Simulation summary

Calculations on Cd3Hg5O8 (P1) (at 6 GPa) with GAM yield a calculated E_gap of 0.73 eV.
With PBEsol+SOC, we obtain for cubic Cs2NpCl6 (Fm-3m, #225) a calculated E_gap of 0.41 eV.